## MoIn₄ (No. 229)
DFT (r2SCAN) results
volume: 25.7 Å³/atom

## NaYSi2O6 (P21/c)
hybrid DFT (HSE06) results
theoretical least direct gap: 6.54 eV
theoretical band gap with spin-orbit coupling: 6.54 eV

## Li2HfTiPd2In2 (P-4m2)
DFT (r2SCAN) results
electrons per atom (filled shells, Hf 5d): 3.1
band centre from the valence band top (filled shells, Hf 5d): -1.95 eV
electrons per atom (filled shells, Ti 3d): 2.8
band centre from the valence band top (filled shells, Ti 3d): -1.25 eV
electrons per atom (filled shells, Pd 4d): 9.2
band centre from the valence band top (filled shells, Pd 4d): -3.63 eV

## U(PO4)(OH) (Cmce)
r2SCAN+U shifted to the HSE06 gap results
onset of direct absorption at 1 per μm: 3.35 eV
theoretical onset above band gap: 0.09 eV
onset of direct absorption at 10 per μm: 5.70 eV
direct absorption at 589 nm: 0.00 per μm
efficiency of an ideal solar cell 0.5 μm thick by direct absorption: 1.3 %

## LuCuIn (No. 189)
DFT (r2SCAN) results
electrons per atom (filled shells, In 5s): 1.1
band centre from the Fermi level (filled shells, In 5s): -6.08 eV
electrons per atom (filled shells, In 5p): 2.5
band centre from the Fermi level (filled shells, In 5p): -2.74 eV

## ZnScGaO₄ (No. 160)
hybrid DFT (HSE06) results
theoretical band gap: 4.21 eV

## IrPd₃Ge₄ (No. 6)
DFT (r2SCAN) results
plasma frequency: 3.86 eV
rms Fermi velocity: 6.22 ×10⁵ m/s
resistivity times mean free path: 21.3 ×10⁻¹⁶ Ω m²
lowest plasma frequency: 2.90 eV
highest plasma frequency: 4.37 eV
resistivity times mean free path along best axis: 17.2 ×10⁻¹⁶ Ω m²

## Y3Cu2Zn (P4/mmm)
DFT (r2SCAN) results
volume: 21.4 Å³/atom

## CaZnOSe (No. 186)
DFT (r2SCAN) results
distance to the next valence band: 0.00 eV

## K2Ag4Se3 (C2/m)
r2SCAN shifted to the HSE06 gap results
refractive index at long wavelengths: 2.74
electronic permittivity: 7.48
refractive index at 589 nm: 2.75
birefringence at long wavelengths: 0.330
birefringence at 589 nm: 0.227
onset of direct absorption at 1 per μm: 0.66 eV

## RbLiTl₂Te₂ (No. 26)
r2SCAN+rVV10 results
mean Bader charge (Rb): 0.76 e
mean Bader charge (Li): 0.87 e
mean Bader charge (Tl): 0.36 e
mean Bader charge (Te): -1.17 e

## YIr2Si4 (Pnma)
DFT (r2SCAN) results
unscreened plasma energy of free electrons: 3.30 eV
least unscreened plasma energy over polarisations: 1.78 eV
lowest plasmon: 20.33 eV
sunlight absorbed by an opaque piece: 53 %
daylight through a 10 nm film: 30 %
width of hyperbolic range: 0.00 eV

## MnPaSe₃ (No. 63)
DFT (r2SCAN) results
electron mass (along c): 4.8 m_e
electron mass (along a): 14 m_e
electron mass (along b): 47 m_e

## TiSnO₃ (No. 11)
r2SCAN+rVV10 results
electron effective mass: 3.60 m_e

## Tl₂TbScTe₄ (No. 10)
r2SCAN+rVV10 shifted to the HSE06 gap results
refractive index at long wavelengths: 3.12
electronic permittivity: 9.75
refractive index at 589 nm: 3.85
birefringence at long wavelengths: 0.093
birefringence at 589 nm: 0.108
onset of direct absorption at 1 per μm: 1.84 eV

## ZrFe₄B₂ (No. 136)
DFT (r2SCAN) results
magnetic moment: 1.22 μB/atom